Computed values

Within rev-vdW-DF2, a sheet of BAs [P63/mmc] (3 layers) is found to have a mean distance to the nearest neighbour of 1.956 Å, a height between the outermost atoms of 7.321 Å and a mean spacing of the layers of 3.657 Å.

a CrMoCN(11-20) slab [P3m1, No. 156] (4.2 Å thick layer) was studied in GGA-PBE (remark: doubtful), where its mean distance to the nearest neighbour equals 1.958 Å, its distance between the film's outermost nuclei equals 2.765 Å and its shortest distance between two atoms equals 1.876 Å.

Within PBE+D3(BJ), a sheet of TlGaSSe [P3m1] (2 layers) is found to have a mean distance to the nearest neighbour of 2.539 Å, a height between the outermost atoms of 13.13 Å and a mean spacing of the layers of 8.017 Å.

Within LDA, a NiAuSn<sub>8</sub>(010) slab [C222, No. 21] (11.4 Å thick layer) is found to have a mean distance to the nearest neighbour of 2.657 Å, a distance between the film's outermost nuclei of 8.425 Å and a shortest distance between two atoms of 2.576 Å.

The (100) surface of Mg3F2Br4 [I4/mmm] (11.8 Å film) was studied in GGA-PBE, where its mean distance to the nearest neighbour equals 2.273 Å, its distance between the film's outermost nuclei equals 11.60 Å and its shortest distance between two atoms equals 1.868 Å.

Within GGA-PBE, a GaAlO<sub>3</sub>(11-20) slab [R-3, No. 148] (7.4 Å thick layer) is found to have a mean distance to the nearest neighbour of 1.857 Å, a distance between the film's outermost nuclei of 6.887 Å and a shortest distance between two atoms of 1.769 Å.

a ScNb<sub>2</sub>VB<sub>4</sub>(010) slab [Amm2, No. 38] (6.6 Å thick layer) was studied in GGA-PBE, where its mean distance to the nearest neighbour equals 2.038 Å, its distance between the film's outermost nuclei equals 5.357 Å and its shortest distance between two atoms equals 1.734 Å.

A 2D sheet of WSeTe [P6<sub>3</sub>mc, No. 186] (3-layer slab) was studied in rVV10, where its mean distance to the nearest neighbour equals 2.646 Å, its height between the outermost atoms equals 17.26 Å and its mean spacing of the layers equals 6.867 Å.

a Nb<sub>5</sub>V<sub>2</sub>(100) slab [C2/m, No. 12] (4.6 Å thick layer) was studied in GGA-PBEsol, where its mean distance to the nearest neighbour equals 2.453 Å, its distance between the film's outermost nuclei equals 3.491 Å and its shortest distance between two atoms equals 2.341 Å.

The (110) face of CuTe (cupric telluride) [Fm-3m, No. 225] (5.7 Å thick layer) was studied in GGA-PBEsol, where its mean distance to the nearest neighbour equals 2.627 Å, its distance between the film's outermost nuclei equals 3.732 Å and its shortest distance between two atoms equals 2.587 Å.

Within GGA-PBE, the (010) surface of PdNiGeSi [Pmn21] (11.4 Å film) is found to have a mean distance to the nearest neighbour of 2.384 Å, a distance between the film's outermost nuclei of 10.61 Å and a shortest distance between two atoms of 2.292 Å.

A (001)-cut slab of W (wolfram) (t ≈ 14 Å, outermost W atoms replaced with Ti) was studied in GGA-PBE, where its mean distance to the nearest neighbour equals 2.730 Å, its height between the outermost atoms equals 12.56 Å and its distance from a replaced site to the nearest atom of the rest of the film equals 2.708 Å.

Within GGA-PBEsol, a Fe<sub>2</sub>SeTe(11-20) slab [P-6m2, No. 187] (7.8 Å thick layer) is found to have a mean distance to the nearest neighbour of 2.410 Å, a distance between the film's outermost nuclei of 8.427 Å and a shortest distance between two atoms of 2.341 Å.

a MgZrRuIn(110) slab [P4mm, No. 99] (9.3 Å thick layer) was studied in GGA-PBEsol, where its mean distance to the nearest neighbour equals 2.731 Å, its distance between the film's outermost nuclei equals 7.224 Å and its shortest distance between two atoms equals 2.509 Å.

Within GGA-PBEsol, the (001) surface of C49 HfSi2 [Cmcm] (5.5 Å film) is found to have a mean distance to the nearest neighbour of 2.529 Å, a distance between the film's outermost nuclei of 3.841 Å and a shortest distance between two atoms of 2.376 Å.

The (11-20) surface of InAlSb2 [R3m] (11.2 Å film) was studied in GGA-PBEsol, where its mean distance to the nearest neighbour equals 2.699 Å, its distance between the film's outermost nuclei equals 9.773 Å and its shortest distance between two atoms equals 2.655 Å.

a B2 RhIn(110) slab (9.0 Å thick layer) was studied in GGA-PBEsol, where its mean distance to the nearest neighbour equals 2.712 Å, its distance between the film's outermost nuclei equals 7.101 Å and its shortest distance between two atoms equals 2.663 Å.

Within GGA-PBEsol, the (11-20) surface of 15R-ZnS [R3m] (5.7 Å film) is found to have a mean distance to the nearest neighbour of 2.262 Å, a distance between the film's outermost nuclei of 4.062 Å and a shortest distance between two atoms of 2.232 Å.

a BiSbSTe<sub>2</sub>(010) slab [Pm, No. 6] (14.7 Å thick layer) was studied in GGA-PBEsol, where its mean distance to the nearest neighbour equals 2.732 Å, its distance between the film's outermost nuclei equals 12.97 Å and its shortest distance between two atoms equals 2.437 Å.

Within r²SCAN, the (100) surface of ZrO2 [P42/nmc] (10.8 Å film) is found to have a mean distance to the nearest neighbour of 2.035 Å, a distance between the film's outermost nuclei of 9.402 Å and a shortest distance between two atoms of 2.006 Å.

The (11-20) surface of PbGe [R-3m] (5.1 Å film) was studied in LDA, where its mean distance to the nearest neighbour equals 2.809 Å, its distance between the film's outermost nuclei equals 3.218 Å and its shortest distance between two atoms equals 2.615 Å.

Within GGA-PBEsol, a Ni<sub>2</sub>GeSi(010) slab [Pmn2<sub>1</sub>, No. 31] (15.7 Å thick layer) is found to have a mean distance to the nearest neighbour of 2.299 Å, a distance between the film's outermost nuclei of 14.86 Å and a shortest distance between two atoms of 2.243 Å.

a cubic palladium diselenide(010) slab (9.4 Å thick layer) was studied in GGA-PBE, where its mean distance to the nearest neighbour equals 2.473 Å, its distance between the film's outermost nuclei equals 7.870 Å and its shortest distance between two atoms equals 2.398 Å.

Within GGA-PBE, a NiCuAl<sub>2</sub>(010) slab [Cm, No. 8] (7.3 Å thick layer) is found to have a mean distance to the nearest neighbour of 2.441 Å, a distance between the film's outermost nuclei of 5.911 Å and a shortest distance between two atoms of 2.367 Å.